Computed values

1. near-interfacial nitrogen vacancy in the SiO₂/GaN(1-100) system, d = 1.7 Å from interface 1 into GaN, NN: 4 Ga: TASK (remark: one site in one model; the defect moves or rebonds away from this site; includes a wider rearrangement of the stack; its rebonding leaves an atom further out short of a bond; the same calculation in HSE06 missed its lab check) effective correlation energy U_eff at charge state +2 0.38 eV
2. interstitial silicon near the interface of SiO₂ on Si₃N₄, a-Si₃N₄ at 6.6 Å from interface 2, charge state +4: 4 N, charge state -2: 1 H + 2 N + 1 Si: TASK (remark: one site in one model; includes a wider rearrangement of the stack; the defect moves or rebonds away from this site; not converged with the cell's size; its depth differs with its charge; the same calculation in HSE06 missed its lab check) effective correlation energy U_eff at charge state -1 -0.51 eV
3. a Ga vacancy near the interface of HfO2 on GaN(0001), 6.1 Å into the GaN from interface 1, the Ga face, (0001), of GaN against HfO2, at a site bonded to 4 N: TASK (remark: one site in one model; not converged with the cell's size; the same calculation in HSE06 missed its lab check) effective correlation energy U_eff at charge state -2 0.06 eV
4. O vacancy close to the o-Hf₀.₅Zr₀.₅O₂(100)/a-Al₂O₃ heterointerface, a-Al₂O₃ side, 5.1 Å from interface 2, site with 3 Al nearest neighbors: HSE06 (remark: one site in one model; a lower structure may be missing; this method missed its lab check) effective correlation energy U_eff at charge state +1 -0.22 eV
5. N on O's site near the interface of amorphous Al2O3 on amorphous InGa3Zn2O8, 6.3 Å into the amorphous InGa3Zn2O8 from interface 1, at a site bonded to 1 Ga + 2 In + 1 Zn: HISS (remark: one site in one model; not converged with the cell's size; the same calculation in HSE06 missed its lab check) effective correlation energy U_eff at charge state 0 -0.31 eV
6. In vacancy near the HfO₂/InAs(001) interface with In termination, 6.7 Å into the InAs from interface 2, the lower cation-terminated (001) face of InAs against HfO2, at a site bonded to 4 As: HSE06 (remark: one site in one model; the defect moves or rebonds away from this site; a broken-symmetry spin state; this method missed its lab check) effective correlation energy U_eff at charge state 0 -0.09 eV, effective correlation energy U_eff at charge state -1 -0.52 eV
7. near-interface V_In at the cation-terminated In₀.₅Ga₀.₅As(001)/Al₂O₃ interface, 9.3 Å into the In0.5Ga0.5As from interface 2, the lower cation-terminated (001) face of In0.5Ga0.5As against Al2O3, at a site bonded to 4 As: HISS (remark: one site in one model; the same calculation in HSE06 missed its lab check) effective correlation energy U_eff at charge state -2 0.31 eV
8. Si vacancy near the SiO₂ interface with fully relaxed (001)-oriented Si₀.₇₅Ge₀.₂₅, 3.8 Å into Si₀.₇₅Ge₀.₂₅ from interface 1, local environment 1 Ge + 3 Si: HSE06 (remark: one site in one model; includes a wider rearrangement of the stack; the carrier is trapped on other atoms nearby; its rebonding leaves an atom further out short of a bond; the defect moves or rebonds away from this site; not converged with the cell's size; this method missed its lab check) effective correlation energy U_eff at charge state -1 -0.18 eV
9. V_Ge near the GeO₂/Ge(001) interface, Ge side of interface 1, 5.1 Å in, site bound to 4 Ge: HSE06 (remark: one site in one model; a nearby site is lower; a lower state of another sort isn't counted; not converged with the cell's size; this method missed its lab check) effective correlation energy U_eff at charge state -3 0.21 eV
10. O vacancy close to the o-HfO₂(100)/a-SiO₂ heterointerface, site 0.3 Å inside orthorhombic HfO₂, counted from interface 1, coordinated to 2 Hf and 1 Si: HISS (remark: one site in one model; includes a wider rearrangement of the stack; the same calculation in HSE06 missed its lab check) effective correlation energy U_eff at charge state +1 -1.76 eV, effective correlation energy U_eff at charge state 0 2.16 eV
11. O vacancy near the interface of amorphous Al₂O₃ on one-layer WSe₂, a-Al₂O₃ side, 3.8 Å from interface 2, site with 3 Al nearest neighbors: HISS (remark: one site in one model; a nearby site is lower; a lower state of another sort isn't counted; not converged with the cell's size; a lower structure may be missing; the same calculation in HSE06 missed its lab check) effective correlation energy U_eff at charge state +1 -0.72 eV
12. near-interface H interstitial at Al₂SiO₅ on GaN(0001), in a-Al₂SiO₅, 2.8 Å from interface 2 with the N face (000-1) of GaN, relaxed with 1 O bond(s) at charge +1 and 1 Al bond(s) at charge -1: TASK (remark: one site in one model; its depth differs with its charge; the same calculation in HSE06 missed its lab check) effective correlation energy U_eff at charge state 0 -4.08 eV
13. O vacancy near the interface of amorphous HfO₂ on one-layer WSe₂, a-HfO₂ side, 2.0 Å from interface 1, site with 3 Hf nearest neighbors: TASK (remark: one site in one model; the defect moves or rebonds away from this site; includes a wider rearrangement of the stack; a lower structure may be missing; the same calculation in HSE06 missed its lab check) effective correlation energy U_eff at charge state +1 -0.54 eV
14. an O vacancy near the interface of amorphous SiO2 on β-Ga2O3(-201), 3.1 Å into the amorphous SiO2 from interface 2, at a site bonded to 2 Si: HISS (remark: one site in one model; includes a wider rearrangement of the stack; its rebonding leaves an atom further out short of a bond; not converged with the cell's size; the same calculation in HSE06 missed its lab check) effective correlation energy U_eff at charge state +1 -2.90 eV
15. P_In near the pseudomorphic In₀.₅Ga₀.₅As/InP(001) heterointerface, d = 6.8 Å from interface 1 into InP, NN: 4 P: HSE06 (remark: one site in one model; this method missed its lab check) effective correlation energy U_eff at charge state +1 0.12 eV, effective correlation energy U_eff at charge state 0 0.68 eV
16. In_Hf point defect close to the interface of amorphous HfO₂ on amorphous InGaZnO₄, a-HfO₂ side, 2.1 Å from interface 1, site with 7 O nearest neighbors: r²SCAN (remark: one site in one model; involves a charge at which the stack's own anions bond to each other; the same calculation in HSE06 missed its lab check) effective correlation energy U_eff at charge state 0 -0.24 eV
17. near-interface O vacancy in SiO₂/4H-SiC(1-100), a-SiO₂ side, 4.4 Å from interface 1, site with 2 Si nearest neighbors: HISS (remark: one site in one model; the same calculation in HSE06 missed its lab check) effective correlation energy U_eff at charge state +1 -1.12 eV
18. interstitial H near the interface of HfO2/SiO2 on Si0.75Ge0.25(001) strained to Si, 0.6 Å into the amorphous SiO2 from interface 4, the lower (001) face of Si0.75Ge0.25 against SiO2, bonded to 2 Si at charge +1, bonded to 1 Si at charge -1: HISS (remark: one site in one model; its depth differs with its charge; the same calculation in HSE06 missed its lab check) effective correlation energy U_eff at charge state 0 0.55 eV
19. O interstitial near the amorphous Al₂O₃/amorphous InGaZn₄O₇ interface, host a-Al₂O₃, depth from interface 2: 0.3 Å, bonded neighbors: 3 Al at q = 0, 3 Al at q = -2: TASK (remark: one site in one model; the defect moves or rebonds away from this site; not converged with the cell's size; the same calculation in HSE06 missed its lab check) effective correlation energy U_eff at charge state -1 -0.27 eV
20. oxygen interstitial (O_i) in a-In-Ga-Zn-O with In:Ga:Zn = 2:1:1, site hosting a peroxide anion at net defect charge 0, cation–O distances 2.05 Å (Ga), 2.49 and 2.60 Å (both In) for one atom, 2.15 and 2.21 Å (both In) for the other: DD-PBE0 (remark: a learned potential made the glass; not checked against measurements, and a related check on crystals missed; a single hole may be bound too weakly; one site in one model; includes a lasting rearrangement of the glass; a lower form of another sort isn't counted) effective correlation energy U -1.52 eV
21. a Ge vacancy near the interface of SiO2 on relaxed Si0.25Ge0.75(001), 9.0 Å into the Si0.25Ge0.75 from interface 2, at a site bonded to 3 Ge + 1 Si: HSE06 (remark: one site in one model; a nearby site is lower; a lower state of another sort isn't counted; not converged with the cell's size; this method missed its lab check) effective correlation energy U_eff at charge state 0 0.35 eV, effective correlation energy U_eff at charge state -1 0.20 eV, effective correlation energy U_eff at charge state -2 0.50 eV
22. Al_Ga point defect close to the interface of amorphous Al₂O₃ on amorphous InGaZnO₄, a-InGaZnO₄ side, 0.3 Å from interface 2, site with 5 O nearest neighbors: HSE06 (remark: one site in one model; involves a charge at which the stack's own anions bond to each other; not converged with the cell's size; this method missed its lab check) effective correlation energy U_eff at charge state +1 -0.28 eV
23. O vacancy near an interface of the HfO₂/SiO₂/Si(110) stack, a-SiO₂ on the top Si(110) face, 0.8 Å into the SiO₂ from interface 1, site coordination 2 Si: HSE06 (remark: one site in one model; this method missed its lab check) effective correlation energy U_eff at charge state +1 0.18 eV
24. O vacancy near the interface of amorphous HfO₂ on one-layer WS₂, a-HfO₂ side, 4.3 Å from interface 2, site with 4 Hf nearest neighbors: HISS (remark: one site in one model; includes a wider rearrangement of the stack; not converged with the cell's size; a lower structure may be missing; the same calculation in HSE06 missed its lab check) effective correlation energy U_eff at charge state +1 -0.42 eV
25. N_O point defect close to the interface of amorphous SiO₂ on amorphous InGaZnO₄, d = 1.3 Å from interface 1 into a-InGaZnO₄, first shell 1 Ga / 2 In: HSE06 (remark: one site in one model; includes a wider rearrangement of the stack; a lower state of another sort isn't counted; not converged with the cell's size; an unsure charge correction; this method missed its lab check) effective correlation energy U_eff at charge state +4 0.68 eV
26. O-vacancy defect close to the Al₂O₃ (amorphous)/SnO(001) heterointerface, d = 7.6 Å from interface 2 into SnO, NN: 4 Sn: r2SCAN+rVV10 (remark: one site in one model; not converged with the cell's size; the same calculation in HSE06 missed its lab check) effective correlation energy U_eff at charge state +1 0.21 eV
27. O interstitial in amorphous InGaZnO₄, at a site where it rests at charge 0 as a peroxide ion, with O bonded to Ga at 1.86 Å, Ga at 2.25 Å, and O bonded to Zn at 1.92 Å: r²SCAN (remark: a learned potential made the glass; not checked against measurements, and a related check on crystals missed; a single hole may be bound too weakly; one site in one model; includes a lasting rearrangement of the glass) effective correlation energy U 0.27 eV